[GGA-PBEsol] ZrHfO4 (P21/m, #11): shortest nearest-neighbor distance = 2.052 angstrom
[GGA-PBEsol] Hf2TiN3 (C2/m): unit cell dimension a = 5.411 angstrom, b lattice parameter = 9.361 angstrom, unit-cell edge length c = 3.130 angstrom
[r2SCAN+D3(BJ)] SrAg2Si2(100) surface (I4/mmm, #139), 4.4 Å thick film: computed band gap Eg = 0.00 eV
[PBE+D3(BJ)] InGaSe2 (P-3m1, #164), atomically thin sheet, layer count 2: computed lowest direct bandgap = 1.175 eV
[rSCAN] diamond-cubic germanium(001) surface (Fd-3m, #227), H-passivated thin film, t = 14.4 Å: VBM depth below vacuum = 4.76 eV
[GGA-PBE] Hf2ZrTiO8 (Pmm2, #25), neutral missing hafnium atom (site 1 of 2), 24-atom simulation cell, with respect to the elemental phases: defect formation energy = 17.70 eV
[SCAN] W2MoSi6, slab model of the (100) surface, thickness ≈ 12 Å, indexed as {112} in the underlying tetragonal cell: workfunction = 4.82 eV
[GGA-PBE] HfZrSi2O8 (I-4m2, #119), neutral missing oxygen atom (site 1 of 2), calculated in a cell of 36 atoms: average outward relaxation of the first-neighbor shell around the defect = -0.222 angstrom, largest displacement of a host atom = 0.231 angstrom
[MS2] AuBr (P42/ncm), sheet, 3 layers: electron affinity χ = 3.48 eV
[GGA-PBEsol] CaGaN (P4/nmm, #129) (remark: doubtful): average DOS within approximately ±0.4 eV of the Fermi level = 0.142 states/eV per atom
[GGA-PBE] YCrO3 (Pnma) (remark: not the ground state): V/N = 11.2 Å3/atom
[PW91] WMo(010) surface (Cmmm, #65), 11.2 Å thick film (remark: doubtful: it includes the strain energy of another functional's geometry): surface formation energy = 2.94 J m⁻²
[r²SCAN] AlB2-type zirconium diboride (P6/mmm, #191), zirconium-site tantalum, 1-in-8 replacement: energy of substitution = 1.07 eV
[DFT-LDA] PbGeS3 (P21/c, #14), atomically thin sheet, layer count 2: electron affinity χ = 4.32 eV
[rev-vdW-DF2] SnBiSbTe4 (R3m), sheet, 1 layer: cleaving energy = 0.33 J m⁻²
[MACE-MPA-0 (machine-learned potential)] WSTe (P-6m2, #187), neutral missing tungsten atom (next to 6 Te), 36-atom simulation cell, with respect to the elemental phases (remark: doubtful: it includes the strain energy of another functional's geometry): defect formation energy = 0.94 eV
[r²SCAN] Ti2AlN MAX phase, titanium-site tin, 1-in-16 replacement: average DOS within approximately ±0.4 eV of the Fermi level = 0.415 states/eV per atom
[r2SCAN+D3(BJ)] In6Se5S (Cm, #8): electron band mass = 0.13 m₀
[GGA-PBE] alpha-aluminum(001) surface, 12.1 Å thick film: surface formation energy = 0.95 J m⁻²; vs measured: Al (Fm-3m): mean surface energy = 0.98 J/m² (solid-vapor surface)
[GGA-PBE] Ga2NP(11-20) surface (P3m1, #156), 7.0 Å thick film: electron affinity χ = 4.16 eV
[SevenNet-l3i5 (machine-learned potential)] Zn4SO3 (P-43m, #215), oxygen-site fluorine, 1-in-12 replacement: energy of substitution = -0.92 eV
[PBE+D4] BiSb3Se2Te4 (Cm), sheet, 2 layers: computed lowest direct bandgap = 0.459 eV
[r²SCAN] KNaI2(11-20) surface (R-3m, #166), 4.7 Å thick film: electron affinity χ = 1.52 eV
[MACE-MPA-0 (machine-learned potential)] Cu6SeS5 (P3m1), neutral Cu vacancy (site 6 of 6), 36-atom cell, from the pure elements: defect formation energy = 0.88 eV